Calculated properties

triclinic MnTaO4 (P-1) by r²SCAN+rVV10 → density 7.63 g/cm³, energy above competing phases -8 meV/atom, cohesive energy 6.59 eV/atom